Computed values

An O atom (neighbours Ga at 1.86 Å (which has 4 O), Ga at 1.88 Å (4 O), Ga at 1.94 Å (6 O)) in amorphous Ga2O3 (defect-free, quenched sample 2) was studied in r²SCAN (remark: not checked against measurements; a learned potential made the glass), where its O 1s binding energy shift in the initial-state approximation, relative to the O mean in the pristine film equals 0.52 eV.
the decomposition SiCl<sub>2</sub>* → SiCl* + Cl* over Ni-terminated δ-Ni<sub>2</sub>Si(100), indexed with b < a < c was studied in harmonic transition-state theory on RPBE//rev-vdW-DF2, where its log10 k<sub>f</sub>(200 °C) in s⁻¹ equals 11.7, its log10 k<sub>f</sub>(300 °C) in s⁻¹ equals 11.9, its log10 k<sub>f</sub>(400 °C) in s⁻¹ equals 12.0, its log10 of the reverse rate constant in s⁻¹ at 300 °C, per site at unit coverages equals 8.6 and its log10 of the reaction probability per gas-surface collision at 300 °C equals 0.0.
Within PBEsol + Landauer transport, the CsCl-type NiAl(110) / 4 atomic planes of bcc Mo(110) / CsCl-type NiAl(110) junction (stacking sequence from the bottom, 4:6:4 surface-cell match, coherency strain at most 2.5%, relative azimuthal rotation of close-packed rows between neighbours 16° then 16°) (remark: the same calculation in r2SCAN missed its lab check on sharp joins of pure metals; an idealized interface) is found to have a specific resistance (resistance × area) of 1.73 fΩ m², a mean reflection coefficient for electrons of 64.6 % and an areal Landauer conductance of 0.3745 ×10¹⁵ S/m².
Within ωB97X-D3(BJ), gaseous NbF5 is found to have a μ<sub>tot</sub> of 0.01 D.
Within rev-vdW-DF2//r²SCAN+rVV10, the reaction LaCl2* + F* + HCl(g) → LaCl3* + HF(g) at a top La atom (originally bonded to 9 F) on LaF<sub>3</sub>(0001) slab (surface area of 1.33 nm² per cell) (remark: not checked against measurements) is found to have an energy of reaction for ligand uptake of -0.07 eV.
Within r²SCAN, the fluorine–silicon complex (F<sub>O</sub>–Si<sub>La</sub>) in hexagonal lanthanum oxide (P-3m1) (charge-state-specific ground-state geometry) (remark: its two charges lie on unlike sites or axes; not checked against measurements) is found to have an E(2+/0) - E<sub>VBM</sub> of 3.87 eV, a pressure coefficient of the energy separation from the VBM up to the (+2/0) level of 12 meV/GPa and a pressure derivative of the (+2/0) level depth below the conduction-band minimum of -10 meV/GPa.
An O atom (neighbours Zn at 1.98 Å (which has 4 O), In at 2.11 Å (6 O), In at 2.13 Å (6 O), Zn at 2.19 Å (5 O)) in amorphous InGaZnO<sub>4</sub> with a low mass density of 5.53 g cm⁻³ (non-defective cell, melt-quench realization 1, spectrum broadened by 1 eV, photon energies calibrated using the experimental ZnO peak) was studied in r²SCAN with half a core hole (remark: such values missed their lab check; a learned potential made the glass), where its photon energy at which the O K-edge absorption cross section first reaches 0.25 Mb equals 531.39 eV, its normalized first moment of the O K-edge XAS spectrum over 528–548 eV equals 538.62 eV, its O K-edge XANES peak energy (peak 1 of 3) equals 533.3 eV, its energy of the 2nd of 3 maxima in the oxygen K-edge X-ray absorption spectrum equals 534.8 eV and its position of the 3rd of 3 oxygen K-edge X-ray absorption peaks equals 538.1 eV.
yttrium- and fluorine-doped HfO<sub>2</sub> in the nonpolar Pbcn o-phase (3.12% of cation sites and 1.56% of anion sites, respectively) (fully relaxed, single Hf<sub>31</sub>YO<sub>63</sub>F SQS) was studied in r²SCAN+rVV10, where its ECN(F) equals 2.9 and its mean bond length at F sites equals 2.198 Å.
A free-standing (110) slab, 1.13 nm thick, of molybdenum disilicide (MoSi<sub>2</sub>) (I4/mmm) (slab of 5 atomic layers, ordered H adlayer (5.6 atoms/nm²) on the top surface) was studied in PBEsol on rescaled r²SCAN geometries (remark: this method missed its lab check on elements' work functions), where its average work function of the top and bottom surfaces equals 4.77 eV.
Within PBE0-D3(BJ)//ωB97X-D3(BJ), the gas-phase ion-pair process e⁻ + ZnH(OH) → ZnH⁺ + OH⁻ + e⁻ (remark: not checked against measurements) is found to have a thermochemical threshold E<sub>th</sub>(0 K) of 10.53 eV.
Tetrakis(dimethylamido)hafnium adsorbed on a full inhibitor layer of butanoic acid (bound by nPrCOOH + OH* → C4H7O2* + H2O; 3.4 per nm²), less one molecule per cell, on amorphous SiO<sub>2</sub> with 4.1×10¹⁴ OH/cm² (A = 1.45 nm² per cell) was studied in optB88-vdW//r²SCAN+rVV10 (remark: not checked against measurements; one patch of a glass that a learned potential made; the slab has a lower form), where its molecular E<sub>ads</sub>, negative for exothermic adsorption equals -1.28 eV.
the gas-phase dissociative electron attachment e⁻ + NHtBu → (CH3)2CNH + CH3⁻ (parent molecule: tert-butylaminyl radical) was studied in ωB97M-V//ωB97X-D3(BJ) (remark: not checked against measurements), where its thermochemical threshold E<sub>th</sub>(0 K) equals 0.54 eV.
Within r²SCAN, Zr substituting for Al at the Σ5 (310)[001] symmetric tilt grain boundary in NiAl with the CsCl structure (on the most open Al site of the GB, 1 solute/0.78 nm²) (remark: not checked against measurements) is found to have a bulk-to-segregation-site energy difference for the solute, substitutional in bulk NiAl as reference (negative = exothermic segregation) of -0.84 eV.
a single Au atom adsorbed on a suspended 2H-WS<sub>2</sub> monolayer was studied in r²SCAN+rVV10, where its thermodynamically stable charge state with the Fermi level at mid-gap equals 0.00 e.
Within rev-vdW-DF2, a 5-layer stack of MoS2 in AbA BcB AbA BcB CaC stacking (stacking notation starts at the bottom, capitals mark anions) (remark: not checked against measurements) is found to have an interplanar spacing across the van der Waals gap between layers 1 and 2 from the bottom of 3.019 Å, an interplanar spacing across the van der Waals gap between layers 2 and 3 from the bottom of 3.019 Å, an interplanar spacing across the van der Waals gap between layers 3 and 4 from the bottom of 3.019 Å and an interplanar spacing across the van der Waals gap between layers 4 and 5 from the bottom of 3.019 Å.
Within r²SCAN + SOC, Zr<sub>5</sub>AlPb<sub>3</sub> (P6<sub>3</sub>/mcm) (r2SCAN-optimized geometry) is found to have a ballistic conductance per unit area across the (0001) plane of 0.422 ×10¹⁵ S/m², a ballistic conductance per unit area across the (10-10) plane of 0.208 ×10¹⁵ S/m², a ballistic conductance per unit area across the (11-20) plane of 0.208 ×10¹⁵ S/m² and a ballistic conductance per unit area across the (10-11) plane of 0.365 ×10¹⁵ S/m².
A neutral O atom on N's site in clean GaN(10-10) (1.32 nm² cell) was studied in RPBE//r²SCAN+rVV10 (remark: r2SCAN+rVV10 missed its lab check; the reference has a trapped carrier, so it depends on that one's depth), where its surface segregation energy referenced to layer 6, negative if favored equals -1.62 eV, its segregation energy from the 6th to the 2nd atomic layer, negative if favorable equals -0.42 eV and its E<sub>seg</sub>(6→4), negative = favourable equals -0.16 eV.
Within DD-PBE0 on r²SCAN+rVV10 geometries, SrHfO<sub>3</sub> (perovskite, 8 f.u. cell, 6 Ca in place of Sr) (P21/m, one SQS, σ<sub>ij</sub> = 0) (remark: not checked against measurements) is found to have a theoretical E<sub>gap</sub> of 6.61 eV.
Within r²SCAN+rVV10, an O dangling bond (backed by one Si) near the interface of amorphous SiO2 on monolayer MoS2 (1.5 Å into the amorphous SiO2 from interface 1, Fermi level at the VBM of monolayer MoS2, against H2 molecules) (remark: one site in one model; not checked against measurements) is found to have a formation energy of the defect in charge state -1 relative to the same site passivated by hydrogen of 2.79 eV.
Within ωB97M-V//ωB97X-D3(BJ), the gas-phase dissociation Ti(iPr)Cl3⁻ → TiCl3⁻ + iPr (remark: not checked against measurements) is found to have a ΔE of dissociation at 0 K of 2.07 eV.
SrNi<sub>4</sub>Sn<sub>2</sub> (I4/mcm) (r2SCAN-optimized geometry) was studied in LAK + Boltzmann transport with a constant mean free path (remark: the same calculation in r2SCAN missed its lab check), where its 295 K Hall concentration (unsigned, from the mean Hall coefficient) equals 5.83 ×10²² cm⁻³ and its Hall mobility μ<sub>H</sub> at 295 K per nanometer of mean free path equals 0.718 cm² V⁻¹ s⁻¹.
One HCl molecule in fluorinated silica glass (SiOF) at 7 at.% F (simulated as Si<sub>36</sub>F<sub>8</sub>O<sub>68</sub>) was studied in r²SCAN+rVV10 (remark: not checked against measurements; the glass is a bond-switching model), where its median permeation activation energy E<sub>P</sub> (5 cells, maximum along the most favorable pathway through the glass, measured from the free gas) equals 0.59 eV, its ZPVE-corrected permeation energy barrier (top of the easiest percolation path through the glass, free gas taken as zero, median over 5 cells) equals 0.64 eV, its median E<sub>a</sub> for diffusion (highest transition state on the easiest route through the glass vs. the most stable site, n = 5 cells) equals 1.01 eV and its zero-point-corrected migration barrier (maximum along the most favorable pathway through the glass, referenced to the deepest site, median of 5 simulation cells) equals 1.03 eV.
The reaction Si-O + H2 → Si-H + H-O of one molecule with one Si-O bond in a-Si<sub>2</sub>N<sub>2</sub>O (TS, one site selected for a low TS, site geometry: d(Si–O) = 1.64 Å, ∠Si–O–Si = 115°, neighbors: 1 O + 3 N (attacked Si), 2 Si (leaving O)) was studied in r²SCAN+rVV10 (remark: a learned potential made the glass; the attacked bond doesn't fully break), where its imaginary-mode wavenumber with the rest of the host held rigid equals 1187 1/cm, its distance between the attacked Si and the leaving O equals 1.79 Å, its Si···H separation of the attacked centre and the guest molecule's attacking atom equals 1.66 Å, its r(attacking H···transferred H) equals 1.16 Å and its d(O_leaving–H_transferred) equals 1.16 Å.
the transition state for H diffusion into Al/Ir-terminated IrAl(110) (H coverage 2.0 atoms/nm², between the most stable subsurface sites at depths of up to 2.15 Å and 2.15–4.3 Å) was studied in rev-vdW-DF2, where its Δr<sub>max</sub> (host atoms) equals 0.19 Å and its deformation energy E<sub>def</sub> of the host lattice equals 0.39 eV.
Zn(C<sub>2</sub>H<sub>5</sub>)* + WCl<sub>5</sub>* → Zn(C<sub>2</sub>H<sub>5</sub>)Cl* + WCl<sub>4</sub>* on W(110) was studied in harmonic transition-state theory on RPBE//rev-vdW-DF2 (remark: close to its periodic image, so may depend on the cell's size; only an estimate, as no saddle converged; a reactant or product has no intact minimum), where its log10(k<sub>f</sub>/s⁻¹) at 200 °C, per site at unit coverages equals 0.1, its log10(k<sub>f</sub>/s⁻¹) at 300 °C, per site at unit coverages equals 2.2 and its log10(k<sub>f</sub>/s⁻¹) at 400 °C, per site at unit coverages equals 3.7.
the wet-etch step in which aqueous HF and H<sub>3</sub>O⁺ together break the Si-O bond of the SiGe oxide model SiF<sub>3</sub>-OGe(OH)<sub>3</sub> (1 M pre-complexed etchant, +3 explicit H2O, associative route) was studied in r²SCAN-D4/SMD//B3LYP-D4 (remark: this method missed its lab check), where its G(reactant complex) − G(separated reactants) at 25 °C equals 17.1 kJ mol⁻¹, its Gibbs free energy difference ΔG at 25 °C of transition state 1 (Si-F formation accompanied by H transfer) with respect to the sum of the isolated reactants equals 33.3 kJ mol⁻¹, its ΔG(INT1, adduct) at 25 °C relative to separated reactants equals 9.5 kJ mol⁻¹, its Gibbs energy at 25 °C of the second transition state, where the silicon–oxygen bond forms, referenced to infinitely separated reactants equals 28.2 kJ mol⁻¹, its second-intermediate free energy referenced to the free reactants (adduct, 25 °C) equals 27.4 kJ mol⁻¹ and its G(INT3, adduct) − G(separated reactants) at 25 °C equals 16.3 kJ mol⁻¹.
wurtzite AlN with 16.7% Mg and 8.33% Ta on the cation sublattice ((0001) film, in-plane biaxial strain 0%, a single quasi-random Al<sub>36</sub>Mg<sub>8</sub>Ta<sub>4</sub>N<sub>48</sub> configuration) was studied in r²SCAN+rVV10, where its mean in-plane Born effective charge of N (plane normal to c) equals -2.56 e and its mean BEC of N along c equals -2.73 e.
Within r²SCAN+rVV10 on rev-vdW-DF2 geometries, an ordered monolayer of the amine C6H7N (R-NH2 → RNH2*, R = phenyl) on bare Co(0001) (4.76 molecules per nm², 2 per cell) (remark: this kind of calculation missed its lab check; such changes were mostly too negative) is found to have an overlayer-induced change in work function ΔW of -2.44 eV.
Within PBE0-D3(BJ)//ωB97X-D3(BJ), the gas-phase dissociative ionization e⁻ + MoCl3(NEtMe) → MoCl3 + NEtMe⁺ (rearranged) + 2 e⁻ (remark: not checked against measurements) is found to have a thermochemical threshold E<sub>th</sub>(0 K) of 8.11 eV.
The reaction BuSH → SH* + C4H9* (BuSH = butanethiol) on clean Cu(111) surface (A = 0.88 nm² per cell) was studied in r²SCAN+rVV10 (remark: not checked against measurements), where its E(adsorbed products) − E(separated reactants), with the surface annealed equals -1.34 eV.
Within optB86b-vdW on r²SCAN geometries, vacancy-assisted copper migration in vanadium nitride (VN) (P-6m2) (V-site substitutional–vacancy pair, vacancy also on the V site) (remark: not checked against measurements; a structure wasn't relaxed in its final electronic state; activation energies built on it missed their lab check) is found to have an activation energy for migration within the (001) plane of 2.33 eV, an upper limit on the migration energy for diffusion in all three dimensions of 3.05 eV and an E<sub>saddle</sub>,max (solute hops) − E<sub>min</sub> (solute–vacancy pair) of 1.30 eV.
Within PBE0-D3(BJ)//ωB97X-D3(BJ), the gas-phase dissociation SiH2(NsBu2) → SiH2 + NsBu2 (remark: not checked against measurements) is found to have a bond dissociation energy at 0 K of 2.98 eV.